Q: What does GGA-PBE give for NbAs (P63/mmc)?
A: The near-Fermi-level density of states (DOS, window half-width ≈ 0.2 eV) is 0.415 states/eV per atom, the ⟨v_F⟩ is 3.149 10⁵ m/s, the Voigt–Reuss–Hill shear modulus is 91.86 GPa, the Hill-averaged Young's modulus is 230.9 GPa and the structural energy difference relative to the I41md form is 56.78 meV per atom.

Task: estimate the RPBE result for a freestanding sheet of nickel(II) telluride (NiTe) (in-plane strain: +3.6%, biaxial).
Answer: near-Fermi-level density of states (DOS, window half-width ≈ 0.2 eV) 0.936 states/eV per atom

Q: What does RPBE give for trigonal HfZr2N3 (P-3m1, trigonal) (under biaxial strain of -1% in the (0001) plane)?
A: The near-Fermi-level density of states (DOS, window half-width ≈ 0.2 eV) is 0.290 states/eV per atom.

Task: estimate the GGA-PBE result for tetragonal NbWO4 (I-4m2, tetragonal).
Answer: near-Fermi-level density of states (DOS, window half-width ≈ 0.2 eV) 0.247 states/eV per atom

In experiments on MnAu (body-centred tetragonal, c/a < 1, P4/mmm), the ordered moment is 4.2 μB (for Mn).
Q: What does GGA-PBEsol give for cubic MnAu (Pm-3m, cubic) (remark: not the ground state)?
A: The near-Fermi-level density of states (DOS, window half-width ≈ 0.2 eV) is 0.625 states/eV per atom, the ⟨v_F⟩ is 5.990 10⁵ m/s, the DOS spin polarization near E_F is -48.19 % and the maximum site-projected spin moment is 3.732 μB.

Task: estimate the GGA-PBEsol result for tetragonal FePtPd6 (P4/mmm, tetragonal) (in the FePtNi6 lattice).
Answer: near-Fermi-level density of states (DOS, window half-width ≈ 0.2 eV) 0.996 states/eV per atom, DOS spin polarization near E_F -5.35 % and maximum site-projected spin moment 2.749 μB

Task: estimate the PW91 result for tetragonal WVO4 (I-4m2, tetragonal).
Answer: near-Fermi-level density of states (DOS, window half-width ≈ 0.2 eV) 0.493 states/eV per atom, DOS spin polarization near E_F 77.07 % and maximum site-projected spin moment 1.942 μB

Q: What does GGA-PBE give for rhombohedral WTi4C5 (R-3m, rhombohedral)?
A: The near-Fermi-level density of states (DOS, window half-width ≈ 0.2 eV) is 0.245 states/eV per atom.

Q: What does GGA-PBEsol give for MnRuP2 (P21/m)?
A: The near-Fermi-level density of states (DOS, window half-width ≈ 0.2 eV) is 0.577 states/eV per atom.

Task: estimate the r²SCAN result for α-zirconium monosilicide (Pnma, orthorhombic) (under biaxial strain of +1.5% in the (001) plane).
Answer: near-Fermi-level density of states (DOS, window half-width ≈ 0.2 eV) 0.242 states/eV per atom, total energy per atom referenced to zero strain 7.559 meV per atom and half-trace of the in-plane stress tensor (compression negative) 4.438 GPa

Task: estimate the DFT-LDA result for orthorhombic Pd2NiGa (Pmm2, orthorhombic).
Answer: near-Fermi-level density of states (DOS, window half-width ≈ 0.2 eV) 0.731 states/eV per atom and ⟨v_F⟩ 2.804 10⁵ m/s

Task: estimate the r²SCAN result for monoclinic NiAgCu2 (P2_1/m, monoclinic) (under biaxial strain of -3% in the (010) plane) (remark: doubtful).
Answer: near-Fermi-level density of states (DOS, window half-width ≈ 0.2 eV) 0.413 states/eV per atom

Q: What does WC give for monoclinic Mo2SbS2 (P2_1/m, monoclinic) (under biaxial strain of -1% in the (001) plane)?
A: The near-Fermi-level density of states (DOS, window half-width ≈ 0.2 eV) is 0.326 states/eV per atom.

Task: estimate the GGA-PBEsol result for MnFePd3Co3 (P2/m) (+1.5% biaxial strain in the (010) plane).
Answer: near-Fermi-level density of states (DOS, window half-width ≈ 0.2 eV) 0.947 states/eV per atom, DOS spin polarization near E_F -49.96 %, maximum site-projected spin moment 3.282 μB, total energy per atom referenced to zero strain 3.153 meV per atom and half-trace of the in-plane stress tensor (compression negative) 2.626 GPa

Task: estimate the WC result for Ni2AuInBi (P3m1).
Answer: near-Fermi-level density of states (DOS, window half-width ≈ 0.2 eV) 0.379 states/eV per atom

Task: estimate the r²SCAN result for RbNb2O5 (Cmmm).
Answer: near-Fermi-level density of states (DOS, window half-width ≈ 0.2 eV) 0.214 states/eV per atom

Q: What does r²SCAN give for cubic ZrRu3C (Pm-3m, cubic)?
A: The near-Fermi-level density of states (DOS, window half-width ≈ 0.2 eV) is 0.288 states/eV per atom.

Task: estimate the r²SCAN result for cubic ordered Ta0.75Nb0.25 (Fm-3m, cubic).
Answer: near-Fermi-level density of states (DOS, window half-width ≈ 0.2 eV) 1.321 states/eV per atom and ⟨v_F⟩ 5.762 10⁵ m/s

Q: What does DFT-LDA give for hexagonal ScRuP (P-62m, hexagonal) (under biaxial strain of +1% in the (0001) plane)?
A: The near-Fermi-level density of states (DOS, window half-width ≈ 0.2 eV) is 0.342 states/eV per atom.

Task: estimate the DFT-LDA result for ThFe2 (Fd-3m).
Answer: near-Fermi-level density of states (DOS, window half-width ≈ 0.2 eV) 1.405 states/eV per atom, DOS spin polarization near E_F -58.23 % and maximum site-projected spin moment 1.732 μB

Q: What does r²SCAN give for orthorhombic ordered W0.5Mo0.5 (Cmmm, orthorhombic) (remark: doubtful: the k-mesh, or the interpolation on it, may be too coarse)?
A: The near-Fermi-level density of states (DOS, window half-width ≈ 0.2 eV) is 0.503 states/eV per atom.

Task: estimate the r²SCAN result for rhombohedral ordered Ta0.25Nb0.75N (R-3m, rhombohedral) (under 1.5 GPa).
Answer: near-Fermi-level density of states (DOS, window half-width ≈ 0.2 eV) 0.435 states/eV per atom

Q: What does GGA-PBE give for In2ZnGe (Cmcm) (remark: doubtful)?
A: The near-Fermi-level density of states (DOS, window half-width ≈ 0.2 eV) is 0.370 states/eV per atom.

Q: What does LAK give for orthorhombic AgCu5Sb2 (Amm2, orthorhombic)?
A: The near-Fermi-level density of states (DOS, window half-width ≈ 0.2 eV) is 0.222 states/eV per atom.